First-principles data

At the r²SCAN+rVV10 level, the reaction C4H12NSi* + H2O → C4H13NOSi + H* at a full inhibitor layer of bis(dimethylamino)dimethylsilane (bound by SiMe2(NMe2)2 + H* → SiC4H12N* + C2H7N; 2.0 per nm²) on β-Si3N4(0001) with 6.0 OH and 6.0 NH per nm² (1.50 nm² cell) (remark: the slab has a lower form) shows a Bader charge of the reacting N atom at the transition state of -1.90 e and a Bader charge of the reacting Si atom at the transition state of 3.14 e.